Compound, System, Method, Remark, Result
bare Ag(111) surface, "ordered monolayer of the amine C4H11N (R-NH2 → RNH2*, R = butyl), 3.97 molecules per nm², 2 per cell", rev-vdW-DF2, not checked against measurements, substrate work function before coating 4.80 eV
Zr at the [1-10] Σ19 (116) symmetric tilt grain boundary in bcc Mo, one solute atom per 0.61 nm², DFT (r2SCAN), only its sign was checked against measurements, "Rice-Wang strengthening energy per solute atom (positive = strengthening, negative = embrittling), solute left at its as-cleaved site 0.67 eV; solute-induced change in work of separation, without solute migration to a more stable surface site 0.18 J/m2"